Compound  Space group  Theory  Net moment [μB per atom]
Bi2WSiO8  I-4  r2SCAN meta-GGA  0.0
hexagonal Ba₂AgPF₂  P6₃/mmc  BEEF-vdW  0.0